Rb2ZnGeSe4 [I-42m], Li substituting for Zn, 1 in 4 / DFT-PBEsol / calculated largest Eg near the Fermi energy 1.686 eV / calculated energy gap between occupied and unoccupied states 0.000 eV
Hf6CoP2 [P31m] / GAM / near-Fermi-level density of states (DOS, window half-width ≈ 0.4 eV) 0.654 states/eV per atom
antiperovskite La3InO [Pm-3m] / DFT (r2SCAN) / near-Fermi-level density of states (DOS, window half-width ≈ 0.4 eV) 0.669 states/eV per atom
Hf2ZrSnS8 [Pm], two-dimensional structure, 1 layer / rev-vdW-DF2 / me* 0.32 mₑ
Y2PtGa2 [C2/m] / vdW-DF3-opt2 (remark: doubtful: it includes the strain energy of another functional's geometry) / ΔHf -0.9 eV atom⁻¹
ZrGeO4 [I41/amd] / DFT (LDA) / ΔHf -3.0 eV atom⁻¹
CsCrTe2 [R-3m] / DFT-PBEsol / frequency of the lowest Γ-point optical mode (negative values denote imaginary frequencies) 53.69 cm-1
SbP [P-1], neutral P-on-Sb antisite, 36-atom cell, P-rich / PET-OMat-S (machine-learned potential) (remark: doubtful: it includes the strain energy of another functional's geometry) / defect formation energy 0.5 eV